1. Ti3Cr2N5 (C2/m, #12): PBE N(E) within ~0.2 eV of E_F 0.376 states/eV per atom, near-E_F spin polarization -9.81 %, highest spin moment of any atom 2.380 μB
2. Cu2NBr (P-4m2): PBE+D4 N(E) within ~0.2 eV of E_F 0.527 states/eV per atom, mean Fermi velocity ⟨v_F⟩ 4.309 10⁵ m/s
3. Ta2IrCo5 (Amm2): PBEsol N(E) within ~0.2 eV of E_F 0.870 states/eV per atom
4. Ga3NPAs (P3m1): LDA (VWN) N(E) within ~0.2 eV of E_F 0.083 states/eV per atom